First-principles data

Within PBEsol+SOC, SnZnAg₂ (Cmmm, orthorhombic) (remark: doubtful) is found to have an average Fermi velocity of 9.766 10⁵ m/s.
InIr₃ (Pm3̄m, cubic) was studied in GGA-PBEsol (remark: doubtful), where its average Fermi velocity equals 3.280 10⁵ m/s.
Within GGA-PBEsol, CaAu (Cmcm, orthorhombic) (remark: doubtful) is found to have an average Fermi velocity of 5.163 10⁵ m/s.
Au₃Ir (Pm3̄m, cubic) (cell parameters taken from IrPd₃) was studied in r2SCAN-L, where its average Fermi velocity equals 4.493 10⁵ m/s.